According to PET-OMat-S (machine-learned potential), RuRhNi2 (P3m1) has a bulk modulus of 228 GPa.
At the SevenNet-0 (machine-learned potential) level, Cd2ZnS2Te (Imm2, No. 44) shows a bulk modulus of 47 GPa.
At the MACE-MPA-0 (machine-learned potential) level, HfTiMo2CN3 (P3m1, No. 156) (1 + 1 superlattice) shows a bulk modulus of 303 GPa.
At the PET-MAD-S 1.6 (machine-learned potential) level, InBPSb (P3m1, No. 156) shows a bulk modulus of 77 GPa.
At the SevenNet-0 (machine-learned potential) level, Sc2Ta2AuAg (Cm, No. 8) shows a bulk modulus of 117 GPa.
According to PET-MAD-S 1.6 (machine-learned potential), Ag2Li4BiSb (P4/nmm) (2 + 2 superlattice) has a bulk modulus of 37 GPa.
At the PET-MAD-S 1.6 (machine-learned potential) level, Y2Nb2N4SeS (P-6m2) (1 + 1 superlattice) shows a bulk modulus of 154 GPa.
At the PET-OMat-S+D3(BJ) (machine-learned potential) level, Ga4AsPSb2 (P-4m2, No. 115) (1 + 1 superlattice) shows a bulk modulus of 60 GPa.
According to MACE-MPA-0 (machine-learned potential), PdCoGeSi (Pm, No. 6) has a bulk modulus of 154 GPa.
At the PET-MAD-S 1.6 (machine-learned potential) level, Zn4S2SeTe (Pm, No. 6) shows a bulk modulus of 63 GPa.
At the PET-OMat-S (machine-learned potential) level, HfZrAlAsTe2 (P-4m2, No. 115) (2 + 2 superlattice) shows a bulk modulus of 84 GPa.
At the PET-OMAD-S (machine-learned potential) level, Al2Ga2P3N (Amm2, No. 38) (1 + 1 superlattice) shows a bulk modulus of 92 GPa.
At the MACE-MPA-0 (machine-learned potential) level, Ta2Nb2AsP3 (Cm, No. 8) (1 + 1 superlattice) shows a bulk modulus of 208 GPa.
At the MACE-MPA-0 (machine-learned potential) level, MnNi3Zn4 (P4/mmm) shows a bulk modulus of 131 GPa.
According to SevenNet-0 (machine-learned potential), CoNiP2 (P-3m1) has a bulk modulus of 212 GPa.
According to PET-OMat-S (machine-learned potential), TaVCN (Pmm2, No. 25) (2 + 2 superlattice) has a bulk modulus of 309 GPa.